Computed values

At the GGA-PBEsol level, the (001) surface of Co2C [Pnnm] (4.3 Å film) shows an average nearest-neighbor distance of 1.837 Å, a slab thickness between the outermost nuclei of 2.873 Å and a minimum nearest-neighbour distance of 1.811 Å.